First-principles data

Task: estimate the r²SCAN result for IrSi64 [P-43m].
Answer: magnetic polarization J 0.008 T and spin polarization at EF -73 %

Task: estimate the r²SCAN shifted to the HSE06 gap result for Ag2TeS3 [Cc].
Answer: refractive index in the long-wavelength limit 2.75, high-frequency dielectric constant ε∞ 7.55, RI at 589 nm 3.12, Δn(λ → ∞) 0.197, birefringence at 589 nm 0.253 and lowest photon energy with direct absorption coefficient α_dir ≥ 1 μm⁻¹ 2.40 eV

Q: What does r²SCAN give for YScRh2 [P4/mmm]?
A: The ΔHf is -0.9 eV/atom.

Q: What does r²SCAN give for Mg2IrPt [P4/mmm]?
A: The Ir 5d electron count per atom (filled states) is 8.6, the barycentre of the filled part of the Ir 5d band referenced to the Fermi energy is -1.94 eV, the Pt 5d electron count per atom (filled states) is 9.4 and the barycentre of the filled part of the Pt 5d band referenced to the Fermi energy is -3.15 eV.